Simulation summary

At the r²SCAN level, Co2Y3La2 (space group C2/m) shows an occupation n_5d per La atom of 2.4, a centre of gravity of the occupied La 5d states with respect to the Fermi energy of -1.50 eV, an occupation n_4f per La atom of 0.2, a centre of gravity of the occupied La 4f states with respect to the Fermi energy of -1.75 eV, an occupation n_4d per Y atom of 1.9 and a centre of gravity of the occupied Y 4d states with respect to the Fermi energy of -1.61 eV.
According to r2SCAN+rVV10, ScBa3Te5 (space group P6_3/mcm) has an occupation n_5p per Ba atom of 6.0, a centre of gravity of the occupied Ba 5p states with respect to the Fermi energy of -13.91 eV, an occupation n_3d per Sc atom of 1.6, an occupation n_5s per Te atom of 1.8, a centre of gravity of the occupied Te 5s states with respect to the Fermi energy of -10.95 eV and an occupation n_5p per Te atom of 5.1.
According to r²SCAN, TiGa5Y3O14 (space group P321) has an occupation n_3d per Ti atom of 1.9, a normalized first moment of the occupied Ti 3d projected density of states about the VBM of -2.83 eV, an occupation n_2p per O atom of 4.9 and a normalized first moment of the occupied O 2p projected density of states about the VBM of -1.90 eV.
According to r²SCAN, IrCa2Sr2O6 (space group C2) has an occupation n_5d per Ir atom of 6.7, a normalized first moment of the occupied Ir 5d projected density of states about the VBM of -3.68 eV, an occupation n_2p per O atom of 5.2 and a normalized first moment of the occupied O 2p projected density of states about the VBM of -3.45 eV.
At the r²SCAN level, La5CoAl2 (space group Pbam) shows an occupation n_5d per La atom of 2.2, a centre of gravity of the occupied La 5d states with respect to the Fermi energy of -1.33 eV, an occupation n_4f per La atom of 0.1, a centre of gravity of the occupied La 4f states with respect to the Fermi energy of -1.07 eV, an occupation n_3d per Co atom of 7.9 and a centre of gravity of the occupied Co 3d states with respect to the Fermi energy of -1.69 eV.
According to r²SCAN, TiAlCa2Si2O9F (space group P1) has an occupation n_2p per O atom of 5.1, a normalized first moment of the occupied O 2p projected density of states about the VBM of -2.19 eV, an occupation n_2p per F atom of 5.7 and a normalized first moment of the occupied F 2p projected density of states about the VBM of -4.37 eV.
According to r2SCAN+rVV10, C12H12CrO6 (space group R3) has an occupation n_2p per O atom of 4.6 and a normalized first moment of the occupied O 2p projected density of states about the VBM of -5.26 eV.
According to r²SCAN, SnGa5Ac3O14 (space group P321) has an occupation n_5f per Ac atom of 0.4, a normalized first moment of the occupied Ac 5f projected density of states about the VBM of -1.83 eV, an occupation n_5s per Sn atom of 0.6, a normalized first moment of the occupied Sn 5s projected density of states about the VBM of -5.76 eV, an occupation n_5p per Sn atom of 0.9 and a normalized first moment of the occupied Sn 5p projected density of states about the VBM of -3.15 eV.
At the r²SCAN level, Ac2O2(SO4) (space group C2/c) shows an occupation n_2p per O atom of 4.8 and a normalized first moment of the occupied O 2p projected density of states about the VBM of -2.61 eV.
According to r²SCAN, Zn3CuPd4La2 (space group P-4m2) has an occupation n_3d per Cu atom of 9.8, a centre of gravity of the occupied Cu 3d states with respect to the Fermi energy of -2.65 eV, an occupation n_3d per Zn atom of 10 and a centre of gravity of the occupied Zn 3d states with respect to the Fermi energy of -7.35 eV.
At the r²SCAN level, Ga4AgCu3Sr2 (space group P-4m2) shows an occupation n_4p per Ga atom of 2.6 and a centre of gravity of the occupied Ga 4p states with respect to the Fermi energy of -2.34 eV.
According to r²SCAN, Nb2Ti2Y4O15 (space group Imm2) has an occupation n_4d per Y atom of 1.1, a normalized first moment of the occupied Y 4d projected density of states about the VBM of -2.76 eV, an occupation n_3d per Ti atom of 1.9, a normalized first moment of the occupied Ti 3d projected density of states about the VBM of -2.96 eV, an occupation n_4d per Nb atom of 2.5 and a normalized first moment of the occupied Nb 4d projected density of states about the VBM of -3.88 eV.